DFT results

[one-shot HSE06 on r2SCAN+rVV10 orbitals and geometries] substrate-free ultrathin film of anatase-type TiO₂ (parent space group I41/amd, (101) orientation, 6 cation layers), unpassivated slab, 2×1 in-plane supercell, 1 Ba in place of Ti and 1 missing O per 39 Å², dopants in the second cation plane (remark: the same calculation in r2SCAN+rVV10 missed its lab check): E_seg of Ba referenced to the middle of the film, negative = favorable = -0.803 eV per Ba